First-principles data

monoclinic HfO2, point defect N_i, total magnetic moment 0 μB for q = +1 and 1 μB for q = 0, metastable configuration at q = +1
functional: HSE06
remark: a lower electronic state was found; the host also self-traps holes; such energies were too low in their lab check
vertical PL energy, valence band hole captured by the defect at q = 0: 0.30 eV

beta-Si3N4, point defect V_Si, total spin moment of 2 μB in the 0 charge state and 1 μB in the -1 charge state
functional: r²SCAN
remark: such energies were too low in their lab check
vertical emission energy for radiative capture of an electron by the defect in charge state 0: 3.75 eV
Franck-Condon photoionization energy for hole release from charge 0: 1.24 eV

diamond cubic Si [Fd-3m], Mg on Si's site, net spin 2 μB at charge 0 and 1 μB at charge -1
functional: HISS
remark: the spin is unsure; such values missed their lab check
vertical emission energy for radiative capture of an electron by the defect in charge state 0: 0.62 eV
E_opt (vertical), electron photoionization to the conduction band from charge -1: 0.96 eV
vertical PL energy, valence band hole captured by the defect at q = -1: 0.46 eV
Franck-Condon photoionization energy for hole release from charge 0: 0.79 eV

4H-SiC [P63mc], interstitial C, net spin 0 μB at charge +2 and 1 μB at charge +1
functional: r²SCAN
remark: such energies were too low in their lab check
vertical emission energy for radiative capture of an electron by the defect in charge state +2: 1.50 eV
E_opt (vertical), electron photoionization to the conduction band from charge +1: 2.44 eV
vertical PL energy, valence band hole captured by the defect at q = +1: 0.17 eV
Franck-Condon photoionization energy for hole release from charge +2: 1.10 eV

wurtzite GaN [P63mc], Sb on N's site, net spin 1 μB at charge +3 and 2 μB at charge +2
functional: HSE06
remark: the spin is unsure; a lower electronic state was found; such energies were too low in their lab check
vertical emission energy for radiative capture of an electron by the defect in charge state +3: 1.05 eV
Franck-Condon photoionization energy for hole release from charge +3: 2.16 eV

hexagonal La2O3 [P-3m1], point defect Zn_La, total spin moment of 3 μB in the +2 charge state and 2 μB in the +1 charge state
functional: HSE06
remark: the same atoms are lower as another defect; the spin is unsure; such energies were too low in their lab check
vertical emission energy for radiative capture of an electron by the defect in charge state +2: 3.59 eV

InGaZnO4 [P2/m], point defect Ir_Ga, cation-ordered cell, M = 0 μB at charge +2, M = 1 μB at charge +1
functional: r²SCAN
remark: a lower electronic state was found; such energies were too low in their lab check
vertical emission energy for radiative capture of an electron by the defect in charge state +2: 0.16 eV
Franck-Condon photoionization energy for hole release from charge +2: 1.63 eV

α-quartz SiO2 [P3221], point defect Pt_i, total spin moment of 0 μB in the +2 charge state and 1 μB in the +1 charge state
functional: HSE06
remark: such energies were too low in their lab check
vertical emission energy for radiative capture of an electron by the defect in charge state +2: 4.05 eV
E_opt (vertical), electron photoionization to the conduction band from charge +1: 7.29 eV
vertical PL energy, valence band hole captured by the defect at q = +1: 0.53 eV
Franck-Condon photoionization energy for hole release from charge +2: 3.78 eV